Simulation summary

α-In2Se3-like monolayer Ga2S3 (at -4% biaxial strain, in a form that is polar, but stacked as AbBaC, on the polar form's lattice) was studied in r2SCAN (remark: not checked against measurements), where its relative energy (polar phase set to zero) equals 10.89 meV per 5-atom cell.
Within r2SCAN, an α-In2Se3-type monolayer of In2S3 (at +2% biaxial strain, in a form with sixfold metals and the middle anion centred (AbCaB), on the polar form's lattice) (remark: not checked against measurements) is found to have a relative energy (polar phase set to zero) of 164.70 meV per 5-atom cell.